1. ZrGe₂O₆ (C222): DFT (PBE) formation energy from the elements -2.14 eV/atom
2. LiCo₄Au₂Cd (Pmmm): DFT (LDA) formation energy from the elements 0.32 eV/atom
3. Sn3GeSe4 (I4/mmm): DFT (PBEsol) formation energy from the elements -0.37 eV/atom
4. Rb₂AgMnF₆ (Fm-3m): PBE+U formation energy from the elements -2.62 eV/atom
5. Ti₃NO₃ (R-3m): DFT (PBEsol) formation energy from the elements -2.54 eV/atom
6. ZrTiSiGe (Pm): DFT (LDA) formation energy from the elements -0.84 eV/atom
7. HfPdSi (Pnma): DFT (PBEsol) formation energy from the elements -1.03 eV/atom
8. In3B5N8 (C2): BLYP (remark: doubtful: it includes the strain energy of another functional's geometry) formation energy from the elements -0.49 eV/atom
9. Cd5Sn (R32): LAK (remark: doubtful: it includes the strain energy of another functional's geometry) formation energy from the elements 0.18 eV/atom
10. MgCu2-type ZrZn₂: RPBE (remark: doubtful: it includes the strain energy of another functional's geometry) formation energy from the elements -0.37 eV/atom; vs lab value: formation enthalpy -148 kJ/mol, or -0.512 eV/atom (298 K)
11. Sn₉Pb₃O₁₆ (C222): PW91 (remark: doubtful: it includes the strain energy of another functional's geometry) formation energy from the elements -1.28 eV/atom
12. rutile TiO₂ (P4₂/mnm): MACE-MPA-0+D3(BJ) (machine-learned potential) formation energy from the elements -3.22 eV/atom; vs lab value: formation enthalpy -225 kcal/mol (rutile, 298 K)
13. HfMoN₂ (P4/mmm): SevenNet-0 (machine-learned potential) formation energy from the elements -0.94 eV/atom
14. Sn5Ge3O8 (Cm): rev-vdW-DF2 formation energy from the elements -1.26 eV/atom
15. SnBrCl (P4/nmm): SCAN (remark: doubtful: it includes the strain energy of another functional's geometry) formation energy from the elements -0.93 eV/atom
16. HfGeO₄ (P-4m2): SCAN formation energy from the elements -2.62 eV/atom